Simulation summary

At the scalar-relativistic CCSD(T) level, a single gas-phase pair of neutral F and Ga atoms (lowest electronic state found, head-on collision, by centre-of-mass energy) (remark: not checked against measurements) shows a distance of closest approach (at 1 eV) of 1.295 Å, a distance of closest approach (at 3 eV) of 1.257 Å, a distance of closest approach (at 10 eV) of 1.165 Å, a distance of closest approach (at 30 eV) of 1.025 Å, a distance of closest approach (at 100 eV) of 0.822 Å and a distance of closest approach (at 300 eV) of 0.604 Å.
According to scalar-relativistic MP2, a single gas-phase pair of neutral Zn and Tc atoms (lowest electronic state found, head-on collision, by centre-of-mass energy) (remark: not checked against measurements) has a distance of closest approach (at 1000 eV) of 0.610 Å and a distance of closest approach (at 3000 eV) of 0.4357 Å.
At the scalar-relativistic PBE0 level, a single gas-phase pair of neutral Fe and As atoms (lowest electronic state found, head-on collision, by centre-of-mass energy) (remark: not checked against measurements) shows a distance of closest approach (at 1000 eV) of 0.549 Å and a distance of closest approach (at 3000 eV) of 0.3865 Å.
According to scalar-relativistic MP2, an isolated pair of neutral Be and Zn atoms (lowest electronic state found, head-on collision, by centre-of-mass energy) (remark: not checked against measurements) has a distance of closest approach (at 3 eV) of 1.648 Å, a distance of closest approach (at 10 eV) of 1.263 Å, a distance of closest approach (at 30 eV) of 0.949 Å, a distance of closest approach (at 100 eV) of 0.682 Å, a distance of closest approach (at 300 eV) of 0.4846 Å and a distance of closest approach (at 1000 eV) of 0.2984 Å.
At the scalar-relativistic CCSD(T) level, a single gas-phase pair of neutral Ne and Pd atoms (lowest electronic state found, head-on collision, by centre-of-mass energy) (remark: not checked against measurements) shows a distance of closest approach (at 1 eV) of 1.922 Å, a distance of closest approach (at 3 eV) of 1.678 Å, a distance of closest approach (at 10 eV) of 1.424 Å, a distance of closest approach (at 30 eV) of 1.191 Å, a distance of closest approach (at 100 eV) of 0.930 Å and a distance of closest approach (at 300 eV) of 0.696 Å.
At the scalar-relativistic MP2 level, an isolated pair of neutral Fe and Cs atoms (lowest electronic state found, head-on collision, by centre-of-mass energy) (remark: not checked against measurements; far from CCSD(T), as second order isn't enough) shows a distance of closest approach (at 10 eV) of 1.574 Å and a distance of closest approach (at 30 eV) of 1.359 Å.
According to scalar-relativistic Hartree-Fock, an isolated pair of neutral Cr and Ni atoms (lowest electronic state found, head-on collision, by centre-of-mass energy) (remark: not checked against measurements) has a distance of closest approach (at 3000 eV) of 0.3598 Å.
According to scalar-relativistic ωB97M-V, a single gas-phase pair of neutral Ga and As atoms (lowest electronic state found, head-on collision, by centre-of-mass energy) (remark: not checked against measurements) has a distance of closest approach (at 1000 eV) of 0.581 Å and a distance of closest approach (at 3000 eV) of 0.4047 Å.
According to scalar-relativistic ωB97M-V, a single gas-phase pair of neutral Cs and Ta atoms (lowest electronic state found, head-on collision, by centre-of-mass energy) (remark: not checked against measurements) has a distance of closest approach (at 300 eV) of 1.014 Å, a distance of closest approach (at 1000 eV) of 0.754 Å and a distance of closest approach (at 3000 eV) of 0.555 Å.
At the scalar-relativistic PBE0 level, a single gas-phase pair of neutral Ag and Hf atoms (lowest electronic state found, head-on collision, by centre-of-mass energy) (remark: not checked against measurements; lacks spin-orbit coupling, which matters here) shows a distance of closest approach (at 1 eV) of 2.085 Å, a distance of closest approach (at 3 eV) of 1.940 Å, a distance of closest approach (at 10 eV) of 1.703 Å, a distance of closest approach (at 30 eV) of 1.458 Å and a distance of closest approach (at 100 eV) of 1.187 Å.
At the scalar-relativistic LDA level, an isolated pair of neutral Ni and Os atoms (lowest electronic state found, head-on collision, by centre-of-mass energy) (remark: not checked against measurements) shows a distance of closest approach (at 300 eV) of 0.855 Å, a distance of closest approach (at 1000 eV) of 0.648 Å and a distance of closest approach (at 3000 eV) of 0.4749 Å.
At the scalar-relativistic PBE0 level, an isolated pair of neutral N and Xe atoms (lowest electronic state found, head-on collision, by centre-of-mass energy) (remark: not checked against measurements) shows a distance of closest approach (at 1 eV) of 2.309 Å, a distance of closest approach (at 3 eV) of 1.737 Å, a distance of closest approach (at 10 eV) of 1.427 Å, a distance of closest approach (at 30 eV) of 1.192 Å, a distance of closest approach (at 100 eV) of 0.933 Å and a distance of closest approach (at 300 eV) of 0.682 Å.